1. gaseous CrF5, name: chromium pentafluoride: CCSD(T)//ωB97X-D3(BJ) (remark: not checked against measurements; a large triples correction) vertical electron affinity 5.05 eV, adiabatic electron affinity 5.50 eV, anion vertical detachment energy 5.88 eV